DFT results

## KCuS (space group Cmcm)
HSE03 results
volume: 32.3 Å³/atom

## ordered ZnS₀.₄Se₀.₂Te₀.₄ (space group Cm)
Stillinger-Weber (force field) results
lowest optical phonon at the zone centre (negative if imaginary): 74.98 cm⁻¹